Within ωB97M-V/C-PCM//B3LYP-D4, the wet-etch step in which aqueous HF2⁻ breaks the Si-N bond of the SiCN cluster model SiF3-NHSi(CH3)3 (3 further explicit waters, etchant at 1 mol/L, an alternative to the lowest path found, associative path) (remark: this method missed its lab check; rough, as a constrained structure stands in for a saddle; ωB97M-V's Si-N barriers are far below those from measured etch rates) is found to have a Gibbs energy barrier at 25 °C (largest rise from the reactants or any minimum reached first) of 41.6 kJ/mol.
Within rev-vdW-DF2 on r2SCAN+rVV10 geometries, one Cl atom on free-standing monolayer 1H-MoS2 with O in place of one S of the upper face (where it lands from above) is found to have a net spin moment of 1 μB.
an extra W atom in organosilicate glass (SiCOH) with CH2 as a quarter of its bridges (charge +1, mean over cells) was studied in r²SCAN (remark: not checked against measurements; the glass is a bond-switching model; a lower path may be missing; an electronic state is unsure; a saddle is unconfirmed), where its barrier to migrate 10 Å from its lowest site equals 4.24 eV.
Within r2SCAN+rVV10 on rescaled rev-vdW-DF2 geometries, diffusion of subsurface O toward the Si-terminated TaSi2(10-12) surface (the most weakly bound atom of an adsorbed layer of 9.8 O atoms/nm² (10 per cell), with the others left on the surface, from its most stable site up to 2.15 Å deep to that on the surface) (remark: not checked against measurements; a whole plane shifted sideways, so it may depend on the slab's size) is found to have an overall barrier (without zero-point energy) of 2.64 eV.
Within rev-vdW-DF2, (CH3)3CNH2 on Ru(0001) with 1.3 DMBD nm⁻² preadsorbed (1.59 nm² cell, dmbd: 2,3-dimethylbutadiene) is found to have a shortest bond from adsorbate N to surface Ru of 2.24 Å, a longest C-C bond length within the adsorbate of 1.54 Å and a C-N bond length within the adsorbate of 1.50 Å.
A pair of substitutional Al and S atoms on the Mo sublattice of cubic Mo [Im-3m] (108-site supercell, 4.62 Å apart, on lattice sites 4.46 Å apart, sharing 2 host neighbours) was studied in r²SCAN (remark: this method missed its lab check on indium's pairs in Cu and Ag; may not be converged with the k-mesh), where its binding energy (positive if they attract) equals 0.000 eV.
The etch step CH3Cl(g) → CH3 (on 1 As) + Cl (on 1 Ga) (CH3Cl breaking its C-Cl bond) on bare (110) surface of GaAs (1.35 nm² cell) was studied in r2SCAN+rVV10 (remark: not checked against measurements), where its activation barrier (from the adsorbed state) equals 0.60 eV, its transition-state energy (relative to the separated reactants) equals 0.08 eV, its reverse barrier equals 1.59 eV and its overall barrier (largest rise from any state to a later one) equals 0.60 eV.
Within transition-state theory on r2SCAN+rVV10, the ligand transfer F* + SOCl2 → Cl* + SOFCl, which hands Cl to a top Si atom (originally bonded to 3 N and 1 F) on β-Si3N4(0001) with 6.0 F and 6.0 NH per nm² (1.50 nm² cell) (remark: this method missed its lab check on barriers; a lower path may exist) is found to have a log10 of the rate of crossing the barrier in s⁻¹ (from the gas at 1 Torr, per free site, 150 °C) of -27.5, a log10 of the rate of crossing the barrier in s⁻¹ (from the gas at 1 Torr, per free site, 250 °C) of -22.1, a log10 of the rate of crossing the barrier in s⁻¹ (from the gas at 1 Torr, per free site, 350 °C) of -18.4, a log10 of the rate constant of crossing the barrier in s⁻¹ (from the adsorbed state, 150 °C) of -20.8, a log10 of the rate constant of crossing the barrier in s⁻¹ (from the adsorbed state, 250 °C) of -14.6 and a log10 of the rate constant of crossing the barrier in s⁻¹ (from the adsorbed state, 350 °C) of -10.3.
Within HISS, a Fe dopant on a Si site (Fe_Si) in sinoite (Si2N2O) (net spin 5 μB at charge -1 and 4 μB at charge -2) (remark: such values missed their lab check) is found to have a relaxation energy (charge -1, from the geometry of charge -2) of 0.85 eV, a Huang Rhys factor (charge -1, from the geometry of charge -2) of 14, an effective phonon energy (charge -1, along the -1/-2 configuration coordinate) of 50 meV, a relaxation energy (charge -2, from the geometry of charge -1) of 0.82 eV, a Huang Rhys factor (charge -2, from the geometry of charge -1) of 14 and an effective phonon energy (charge -2, along the -1/-2 configuration coordinate) of 47 meV.
Within HSE06 ΔSCF on r2SCAN+rVV10 geometries, a C atom (in C12H29N3Ta; bonded to N and 3 C) of reacted Ta(NtBu)(NEt2)3 (split into C12H29N3Ta (on Si) and C4H10N (on Si)) on adsorbate-free Si(100) with buckled Si-Si dimers in a p(2×2) arrangement (coverage 0.42 per nm²) (remark: its lab check passed, but had no case like this; other products may be lower) is found to have a core-level C 1s binding energy (from the vacuum level of the adsorbate-free surface, calibrated to one measured line) of 291.35 eV.
the loss of one H atom from adsorbed CH3CNC(CH2)CH2 to the Co/Si-terminated CoSi2(110) surface, leaving CH2C(CH2)NCCH2* and H* was studied in rev-vdW-DF2 (remark: not checked against measurements; the surface itself rearranges), where its reaction energy (each species adsorbed separately) equals 0.21 eV.
Within G0W0@ωB97X-D3(BJ)//ωB97X-D3(BJ), gaseous HfCl(NMe2)2 (name: chlorobis(dimethylamido)hafnium) (remark: not checked against measurements) is found to have a binding energy of occupied level 19 (counted from the highest, with levels of like energy grouped) of 27.3 eV and a binding energy of occupied level 20 (counted from the highest, with levels of like energy grouped) of 39.2 eV.
Within r²SCAN, Mg-substituted SiGe (F-43m, 3.12% Mg occupancy on the Ge site, 7.3×10²⁰ cm⁻³) (ordered alloy, periodic array of neutral dopants, at the undoped r2SCAN lattice, no spin-orbit coupling) (remark: not checked against measurements; its carriers are neither clearly free nor bound; the valence band edge is ill-defined) is found to have a calculated mean energy of the minority-spin impurity band in the gap (above the valence band edge) of 0.11 eV, a calculated bottom of the minority-spin impurity band in the gap (above the valence band edge) of -0.03 eV, a calculated top of the minority-spin impurity band in the gap (above the valence band edge) of 0.36 eV, a filling of the minority-spin impurity band in the gap of 23 %, a share on Mg of the minority-spin impurity band in the gap of 5 % and a share on Mg's neighbors of the minority-spin impurity band in the gap of 29 %.
An O atom (bonded to 1 In, 1 Ga and 2 Zn; 2.91 Å from the defect) at an O vacancy (charge 0; the missing O was bonded to 3 In and 1 Zn; nearest metals In at 1.9 Å, Zn at 2.3 Å, In at 2.4 Å, In at 2.5 Å and Zn at 2.8 Å) in non-crystalline In–Ga–Zn oxide with [In]:[Ga]:[Zn] = 2:1:3 was studied in LAK on r2SCAN geometries (remark: such values missed their lab check; a learned potential made the glass; it may ionize in a larger cell), where its quadrupole coupling C_Q of ¹⁷O equals -2.18 MHz.
A Cu dopant on a Zn site paired with an Al dopant on a Zn site (Cu_Zn–Al_Zn) in ZnO (charge 0, C1 symmetry, local vibrational mode: the 2nd highest of 7, mainly a stretch of O-Al) was studied in r²SCAN (remark: its lab check passed, but had no case like this; the structure may be metastable in r2SCAN), where its isotope shift of the harmonic wavenumber (¹⁸O in place of ¹⁶O at an O 1.79 Å from the defect's Al) equals -9.6 cm-1.
one Ga atom on free-standing monolayer 1H-WSe2 with O in place of one Se of the upper face (where it lands from below) was studied in r2SCAN+rVV10, where its Bader charge of Ga equals 0.59 e and its shortest Ga-Se distance equals 2.73 Å.
an orthorhombic (Pca2_1) Hf0.5Zr0.5O2(001) ferroelectric capacitor with Ta-terminated TaN(111) electrodes at zero bias (8 cation planes thick, ordered alloy, rock-salt TaN strained to fit the film, abrupt single-domain model, polarization counted from cubic fluorite, with 1/2 F added for each outermost cation at its top interface, polarized toward the top interface, at the interface that the polarization points toward) was studied in r2SCAN+rVV10 (remark: not checked against measurements; an electrode reconstructed; the film reconstructed here), where its areal density of contacts from the film's O to the electrode's Ta equals 11.4 per nm², its shortest length of contacts from the film's O to the electrode's Ta equals 1.98 Å, its mean length of contacts from the film's O to the electrode's Ta equals 2.08 Å, its areal density of contacts from the film's F to the electrode's Ta equals 3.8 per nm², its shortest length of contacts from the film's F to the electrode's Ta equals 2.26 Å and its mean length of contacts from the film's F to the electrode's Ta equals 2.32 Å.
The band of the skeletal bend at NH bonded to C and two Cu (mixed with the bend of NH bonded to C and two Cu; one mode per cell) at the reacting site after the step aniline → NHPh* + H* (aniline dissociates at a bond to H) on clean Cu(111) (0.9 nm² cell) was studied in rev-vdW-DF2 (remark: not checked against measurements; the product may have lower forms), where its infrared intensity (per cell, field normal to the surface) equals 1.4 km/mol.
Within HSE06 on r2SCAN geometries, an O atom (bonded to 1 In and 2 Ga; 3.76 Å from the defect) at interstitial H (charge +1; as a hydroxyl; nearest metals Ga at 2.4 Å, Ga at 2.5 Å, Zn at 2.9 Å, In at 3.1 Å and Ga at 3.2 Å) in amorphous In-Ga-Zn oxide (In:Ga:Zn = 1:2:1) (remark: such values missed their lab check; a learned potential made the glass) is found to have a quadrupole coupling C_Q of ¹⁷O of 5.71 MHz.
P-substituted ZnSe (F-43m, 1.56% P occupancy on the Se site, 3.4×10²⁰ cm⁻³) (periodic array of neutral dopants, at the undoped r2SCAN lattice, no spin-orbit coupling) was studied in LAK on r2SCAN geometries (remark: not checked against measurements), where its Fermi level below the valence band edge equals 0.077 eV and its Fermi level below the conduction band edge equals 2.340 eV.
a bilayer of SnSSe (Se-Sn-S from the bottom) on ZrS2 with its upper layer shifted 5/12 of the cell's long diagonal from AbC CbA stacking (sites lettered from the bottom, anions in capitals, strained to a common lattice, AbC AcB is at 1/3) was studied in r2SCAN+rVV10 (remark: not checked against measurements), where its energy relative to AbC AcB stacking equals 9.58 meV per unit cell, its interlayer spacing between the facing atomic planes equals 3.157 Å and its electrostatic potential step (vacuum above minus below) equals -233.0 mV.
SiH2Cl2 adsorbed on Si-terminated MnP-type RhSi(011) (axes b < a < c) precovered with 4.4 PF3 per nm² (1.58 nm² cell) was studied in rev-vdW-DF2 (remark: this method missed its lab check on clean surfaces; an adsorbed state may be short-lived), where its change in adsorption energy from the clean surface (positive if weaker) equals 0.16 eV.
One impact of a neutral 15 eV Ar atom on monolayer WSe2 (incident along the normal, on a line that passes 0.51 Å from Se at the top and 1.48 Å from W 1.7 Å below the top, slab at 0 K, depths below the host's highest atom, negative above it) was studied in r2SCAN molecular dynamics (remark: one trajectory, not a mean), where its depth of the projectile (at 56.8 fs) equals -1.73 Å, its depth of the projectile (at 71.9 fs) equals -2.19 Å, its depth of the projectile (at 86.4 fs) equals -2.71 Å, its depth of the projectile (at 100.4 fs) equals -3.25 Å and its depth of the projectile (at 114.4 fs) equals -3.79 Å.
Within r²SCAN, a Ge vacancy near the SiO2/Si0.5Ge0.5(001) interface (Si0.5Ge0.5 strained to Si) (4.9 Å into the Si0.5Ge0.5 from interface 1, at a site bonded to 2 Ge + 2 Si, Fermi level at the VBM of Si0.5Ge0.5, against Ge) (remark: one site in one model; not checked against measurements) is found to have a formation energy (charge +1) of 3.84 eV, a formation energy (charge 0) of 3.33 eV and a formation energy (charge -1) of 3.20 eV.
A Hf atom (in Cl4Hf; bonded to 4 Cl, and to 2 S of the surface) of reacted HfCl4 (turned into Cl4H2HfS (with H2S from the slab, on S and Zn)) on zinc-blende ZnS(110), with one H2S for each top Zn, a third of them split into SH and H (coverage 0.82 per nm²) was studied in PBEsol ΔSCF on r2SCAN+rVV10 geometries (remark: not checked against measurements; the surface is metastable, as it has a lower form; other products may be lower; less sure, as electrons probably drifted into a level that the hole pulls down; less sure for a transition metal in a compound), where its core-level Hf 4f7/2 binding-energy shift (relative to Hf bonded to 4 Cl in gaseous HfCl4) equals -2.21 eV.
Within rev-vdW-DF2//r2SCAN+rVV10, initially bare ZrN(100), after adsorbing 1.2 Br per nm² (0.84 nm² cell) is found to have a work function of 3.94 eV and a change in work function from the unmodified surface of 1.22 eV.
A Ga atom (bonded to 5 O at 1.86 to 2.15 Å) in glassy Ga2O3 (defect-free, quenched sample 6) was studied in r²SCAN (remark: such values missed their lab check; a learned potential made the glass), where its quadrupole coupling C_Q of ⁷¹Ga equals -20.7 MHz and its field-gradient asymmetry η equals 0.27.
Within r2SCAN+rVV10, Y adatom on free-standing 1H-MoTe2 monolayer with a Mo monovacancy (where it lands) (remark: this method missed its lab check) is found to have a distance from the sheet's mid-plane of 3.32 Å.
The band of the C-C stretch of CH bonded to two C (mixed with the bend of CH bonded to two C and Co; the highest in wavenumber of 4 such; 2 modes per cell) at the reacting site after the step aniline → NHPh* + H* (aniline dissociates at a bond to H) on bare Co(0001) (0.8 nm² cell) was studied in r2SCAN+rVV10 (remark: such values missed their lab check in r2SCAN+rVV10; the product may have lower forms), where its harmonic wavenumber (intensity-weighted mean) equals 1453 cm-1 and its harmonic wavenumber with D in place of H equals 1404 cm-1.
Within rev-vdW-DF2, an individual Cr atom on an uncovered RuAl(110) substrate (remark: the same calculation in r2SCAN+rVV10 missed its lab check on barriers) is found to have a hopping diffusion barrier in the easiest direction of 0.775 eV.
the ligand redistribution Nb(C2H5)F4(g) + Zn(C2H5)2(g) → Nb(C2H5)2F3(g) + Zn(C2H5)F(g) was studied in ωB97X-D3(BJ), where its reaction entropy at 298 K and 1 bar equals -16.8 J/(mol K) and its zero-point contribution to the reaction enthalpy equals 1.3 kJ/mol.
Within G0W0@ωB97X-D3(BJ)//ωB97X-D3(BJ), gaseous Pt(CO) (name: carbonylplatinum) (remark: not checked against measurements) is found to have a binding energy of occupied level 7 (counted from the highest, with levels of like energy grouped) of 34.8 eV.